Computed values

ordered Cd0.4Zn0.6S0.6Se0.4 [R3m, no. 160], ε_[0001] = +1.5%, uniaxial
functional: r²SCAN
E_strained − E_unstrained: 1.442 meV atom⁻¹
uniaxial stress (tension positive): 1.456 GPa

tetragonal CsO2 [I4/mmm, no. 139], +2% equibiaxial strain in (001)
functional: SevenNet-l3i5 (machine-learned potential)
E_strained − E_unstrained: 2.464 meV atom⁻¹
average in-plane stress (tensile positive): 0.757 GPa

sinoite (Si2N2O), ε_[100] = -1.2%, uniaxial
functional: PET-MAD-S 1.6+D3(BJ) (machine-learned potential)
E_strained − E_unstrained: 1.399 meV atom⁻¹
uniaxial stress (tension positive): -3.211 GPa

Hf2ZrNbO8 [Pmm2, no. 25], (001)-plane biaxial strain: +1.6%, cell clamped out of plane
functional: PBEsol
E_strained − E_unstrained: 10.17 meV atom⁻¹
average in-plane stress (tensile positive): 9.527 GPa

Pu2C3-type La2C3, -1.6% equibiaxial strain in (001)
functional: PET-MAD-S 1.6 (machine-learned potential)
E_strained − E_unstrained: 5.421 meV atom⁻¹
average in-plane stress (tensile positive): -3.271 GPa

gamma-Ge3N4 [Fd-3m], +1.5% biaxial strain in the (001) plane, other dimensions held
functional: PBEsol
E_strained − E_unstrained: 7.226 meV atom⁻¹
average in-plane stress (tensile positive): 7.438 GPa

ordered GaTe0.5Se0.5 [R3m, no. 160], -0.75% equibiaxial strain in (0001)
functional: PBEsol+D3
E_strained − E_unstrained: 1.101 meV atom⁻¹
average in-plane stress (tensile positive): -0.713 GPa

vacancy-ordered double perovskite Cs2SnI6, (110)-plane biaxial strain: +1%, cell clamped out of plane
functional: r2SCAN+D3(BJ)-ATM
E_strained − E_unstrained: 0.768 meV atom⁻¹
average in-plane stress (tensile positive): 0.267 GPa

rhombohedral BaTiO3 [R3m], +1.6% uniaxial strain along [0001]
functional: CHGNet 0.3.0+D3(BJ) (machine-learned potential)
E_strained − E_unstrained: 2.272 meV atom⁻¹
uniaxial stress (tension positive): 3.268 GPa

ordered Mg0.4Cd0.2Zn0.4O [R3m, no. 160], ε_[11-20] = +2%, uniaxial
functional: SevenNet-0+D3(BJ) (machine-learned potential)
E_strained − E_unstrained: 1.408 meV atom⁻¹
uniaxial stress (tension positive): 1.730 GPa

ordered InP0.5Sb0.5 [R3m, no. 160], shear strain of +1.5% between the [1-100] and [11-20] directions
functional: vdW-DF
E_strained − E_unstrained: 0.468 meV atom⁻¹
shear stress τ: 0.313 GPa

tsumoite (BiTe), shear strain of +3% between the [0001] and [1-100] directions
functional: MACE-MPA-0+D3(BJ) (machine-learned potential)
E_strained − E_unstrained: 2.620 meV atom⁻¹
shear stress τ: 0.823 GPa

ordered Ta0.25Nb0.75Se2 [P2/m, no. 10], ε_[100] = -1.5%, uniaxial
functional: MACE-MPA-0 (machine-learned potential)
E_strained − E_unstrained: 0.861 meV atom⁻¹
uniaxial stress (tension positive): -0.861 GPa

YInGa2Al2P6 [Cm, no. 8], -1.6% equibiaxial strain in (010)
functional: PBEsol
E_strained − E_unstrained: 5.060 meV atom⁻¹
average in-plane stress (tensile positive): -2.174 GPa

Na2LiCo3O6 [C2/m, no. 12], -1.5% equibiaxial strain in (001)
functional: PBE
E_strained − E_unstrained: 3.558 meV atom⁻¹
average in-plane stress (tensile positive): -3.955 GPa

Zn2GaAl3O8 [Cm], +0.8% biaxial strain in the (100) plane
functional: SevenNet-0 (machine-learned potential)
E_strained − E_unstrained: 1.463 meV atom⁻¹
average in-plane stress (tensile positive): 2.727 GPa

IrAgCdSn [P21, no. 4], (100)-plane biaxial strain: +1.6%, cell clamped out of plane
functional: PET-OMAD-S (machine-learned potential)
E_strained − E_unstrained: 7.131 meV atom⁻¹
average in-plane stress (tensile positive): 3.718 GPa

W2Mo [P-3m1], -1.5% biaxial strain in the (0001) plane
functional: PBEsol
remark: doubtful
E_strained − E_unstrained: 12.13 meV atom⁻¹

ordered Sc0.75Al0.25N [R-3m, no. 166], ε_[11-20] = -1%, uniaxial
functional: PET-OMat-S (machine-learned potential)
E_strained − E_unstrained: 1.173 meV atom⁻¹
uniaxial stress (tension positive): -3.512 GPa

monoclinic BaBiO3 [C2/m, no. 12], ε_[010] = +0.5%, uniaxial
functional: PBE
E_strained − E_unstrained: 0.175 meV atom⁻¹
uniaxial stress (tension positive): 0.656 GPa

HgZn3S4 [P-4m2], -2.4% biaxial strain in the (001) plane
functional: Stillinger-Weber (force field)
E_strained − E_unstrained: 5.727 meV atom⁻¹
average in-plane stress (tensile positive): -1.737 GPa

Ti5Al2C3 MAX phase, (0001)-plane biaxial strain: +3%, cell clamped out of plane
functional: LDA
remark: doubtful
E_strained − E_unstrained: 29.42 meV atom⁻¹

BaSrNBr [R3m], +1.2% uniaxial strain along [0001]
functional: PBEsol
E_strained − E_unstrained: 0.817 meV atom⁻¹
uniaxial stress (tension positive): 0.851 GPa

Fe9Co5Ni2 [P4/mmm, no. 123], under uniaxial strain of -3.6% in the [100] direction, other dimensions fixed
functional: PBEsol
remark: doubtful
E_strained − E_unstrained: 12.56 meV atom⁻¹